PET-OMAD-S+D3(BJ) (machine-learned potential) gives NaPt₂S₃ in R3̄m, rhombohedral a Voigt–Reuss–Hill shear modulus of 23.54 GPa, a polycrystalline Young's modulus (Hill) of 61.21 GPa, an elastic modulus C11 of 104.2 GPa, an elastic modulus C12 of 41.06 GPa, an elastic modulus C13 of 24.21 GPa and an elastic modulus C33 of 79.76 GPa. PET-OMat-S (machine-learned potential) predicts that IrMgNiZr in F4̄3m, cubic has a Voigt–Reuss–Hill shear modulus of 40.18 GPa, a polycrystalline Young's modulus (Hill) of 110.5 GPa, an elastic modulus C11 of 168.9 GPa, an elastic modulus C12 of 137.1 GPa, an elastic modulus C44 of 73.35 GPa and a VRH Poisson's ratio of 0.375.